{"compound": "RbNaLi₆Si₂O₈ (001) surface", "space_group": "C2/m", "system": "terminated by Rb over 2 O, from the bulk band edges", "method": "HSE", "ionization potential (IP) [eV]": 4.9}
{"compound": "Ni2In-type barium hydride (101̄0) surface", "system": "terminated by a half layer of H over BaH, from the bulk band edges", "method": "r²SCAN", "ionization potential (IP) [eV]": 4.1}
{"compound": "C₂H₂₀CuLi₂N₆O₂₂P₆ (100) surface", "space_group": "P1̄", "system": "terminated by H₂O over O, from the bulk band edges", "method": "HSE", "ionization potential (IP) [eV]": 7.6}
{"compound": "SrIrO₄ (010) surface", "space_group": "C2/c", "system": "terminated by SrO₂ over Ir, from the bulk band edges", "method": "HSE", "ionization potential (IP) [eV]": 5.1}
{"compound": "CaTiO₃ (calcium titanate)", "space_group": "Cmcm", "system": "(010) surface plane, terminated by O over Ti₂O₂, from the bulk band edges", "method": "HSE", "ionization potential (IP) [eV]": 7.4}
{"compound": "SrZr₄(AsO₄)₆ (101̄4) surface", "space_group": "R3̄", "system": "terminated by O over Zr₂O₂, from the bulk band edges", "method": "r²SCAN", "ionization potential (IP) [eV]": 7.8}
{"compound": "thortveitite-type Mn2P2O7", "space_group": "C2/m", "system": "(010) surface, ending in Mn over 2 O, from the bulk band edges", "method": "r2SCAN+U", "ionization potential (IP) [eV]": 5.8}
{"compound": "MnSiF₆ (manganese fluorosilicate)", "space_group": "R3̄", "system": "(101̄4) surface plane, terminated by F over F and MnSiF₂, from the bulk band edges", "method": "HSE", "ionization potential (IP) [eV]": 9.3}
{"compound": "strontianite (strontium carbonate)", "space_group": "Pnma", "system": "(001) surface plane, terminated by SrO over 2 O, from the bulk band edges", "method": "r²SCAN", "ionization potential (IP) [eV]": 4.9}
{"compound": "Cd2SnSiAs4", "space_group": "I-4", "system": "(110) surface, ending in CdSiAs2 over As, from the bulk band edges", "method": "HSE", "ionization potential (IP) [eV]": 5.4}
{"compound": "MgBeSn₂P₄ (101) surface", "space_group": "I4̄", "system": "terminated by a half layer of Mg over P, from the bulk band edges", "method": "HSE", "ionization potential (IP) [eV]": 5.2}
{"compound": "CuAuSeS₃ (101̄) surface", "space_group": "P2₁/m", "system": "terminated by Se over 2 S, from the bulk band edges", "method": "HSE", "ionization potential (IP) [eV]": 6.0}
{"compound": "Ge3O4", "space_group": "Pbam", "system": "(110) surface, ending in Ge over O, from the bulk band edges", "method": "r²SCAN", "ionization potential (IP) [eV]": 5.3}
{"compound": "MgB₇ (magnesium heptaboride)", "space_group": "Imma", "system": "(110) surface plane, terminated by a half layer of Mg over 2 B, from the bulk band edges", "method": "r²SCAN", "ionization potential (IP) [eV]": 5.2}
{"compound": "ZrS₃ (zirconium trisulfide)", "space_group": "Cmcm", "system": "(130) surface plane, terminated by S over S (out of ZrS), Zr (out of ZrS), S and S, from the bulk band edges", "method": "HSE", "ionization potential (IP) [eV]": 6.2}
{"compound": "Rb₅InPb₈ (011̄2) surface", "space_group": "R3̄m", "system": "terminated by Rb (out of RbPb) over Pb (out of RbPb) and Rb, from the bulk band edges", "method": "HSE", "ionization potential (IP) [eV]": 2.3}
{"compound": "La2WO6", "space_group": "Pmn21", "system": "(100) surface, ending in 2 O over O, La and W, from the bulk band edges", "method": "r²SCAN", "ionization potential (IP) [eV]": 6.3}
{"compound": "24R-SiC", "space_group": "R3m", "system": "(11-20) surface, ending in SiC over SiC, from the bulk band edges", "method": "HSE", "ionization potential (IP) [eV]": 6.5, "measured": "SiC (phase not stated): ionisation energy = 6.5 eV (approximate value)"}
{"compound": "Cs₃W₂Cl₉ (101̄1) surface", "space_group": "P6₃/mmc", "system": "terminated by Cl over Cs, from the bulk band edges", "method": "HSE", "ionization potential (IP) [eV]": 5.2}
{"compound": "MnNb3O6", "space_group": "C2/m", "system": "(11-1) surface, ending in 2 O over O, from the bulk band edges", "method": "r²SCAN", "ionization potential (IP) [eV]": 3.6}
{"compound": "ZrSiO₄ (zirconium silicate)", "space_group": "I4₁/amd", "system": "(101) surface plane, terminated by Zr over 2 O, from the bulk band edges", "method": "r²SCAN", "ionization potential (IP) [eV]": 6.3}
{"compound": "ordered Cd₀.₂Zn₀.₈Se (001) surface", "space_group": "I4̄m2", "system": "terminated by a half layer of Zn over Se, Zn, Se, Zn, Se and Zn, from the bulk band edges", "method": "r²SCAN", "ionization potential (IP) [eV]": 5.7}
{"compound": "FeS₆F₂ (001) surface", "space_group": "P1̄", "system": "terminated by S over S and S, from the bulk band edges", "method": "HSE", "ionization potential (IP) [eV]": 5.7}
{"compound": "BaPdF4", "space_group": "I4/mcm", "system": "(112) surface, ending in F over 2 F, from the bulk band edges", "method": "HSE", "ionization potential (IP) [eV]": 7.6}
{"compound": "SmBS₃ (010) surface", "space_group": "Pna2₁", "system": "terminated by S over S, from the bulk band edges", "method": "HSE", "remark": "4f levels left out", "ionization potential (IP) [eV]": 6.9}
{"compound": "Ga₂SnTe (001) surface", "space_group": "I4̄2d", "system": "terminated by a half layer of Ga over SnTe, from the bulk band edges", "method": "HSE", "ionization potential (IP) [eV]": 4.5}
{"compound": "tetracalcium phosphate (Ca₄O(PO₄)₂)", "system": "(001) surface plane, terminated by a half layer of Ca₂O₆ over O, from the bulk band edges", "method": "HSE", "ionization potential (IP) [eV]": 6.5}
{"compound": "Cd₂SnSiP₄ (001) surface", "space_group": "I4̄", "system": "terminated by a half layer of P over CdSi, from the bulk band edges", "method": "r²SCAN", "ionization potential (IP) [eV]": 5.8}
{"compound": "Cd2Si2AsP3", "space_group": "C2", "system": "(11-1) surface, ending in P over Cd, from the bulk band edges", "method": "r²SCAN", "ionization potential (IP) [eV]": 5.4}
{"compound": "NaGdO₂ (101) surface", "space_group": "I4₁/amd", "system": "terminated by Na over O, from the bulk band edges", "method": "r²SCAN", "ionization potential (IP) [eV]": 4.7}
{"compound": "A-gadolinium oxide (011̄1) surface", "system": "terminated by O over Gd, from the bulk band edges", "method": "r²SCAN", "ionization potential (IP) [eV]": 5.6}
{"compound": "SbPO₄ (antimony phosphate)", "space_group": "P2₁/m", "system": "(010) surface plane, terminated by O over SbPO₂, from the bulk band edges", "method": "r2SCAN+rVV10", "ionization potential (IP) [eV]": 8.3}